First-principles data

Task: estimate the rev-vdW-DF2 result for Rh2Si (#62).
Answer: Rh spin magnetic moment ms 0.00 μ_B

Task: estimate the rVV10 result for Heusler Rh2MnSn (Fm-3m).
Answer: Rh spin magnetic moment ms 0.00 μ_B and Mn spin magnetic moment ms 3.70 μ_B

Q: What does vdW-DF3-opt2 give for pyrite-type rhodium diselenide?
A: The Rh spin magnetic moment ms is 0.00 μ_B.

Task: estimate the vdW-DF2 result for Rh2FeSn (I4/mmm).
Answer: Rh spin magnetic moment ms 0.43 μ_B and Fe spin magnetic moment ms 3.13 μ_B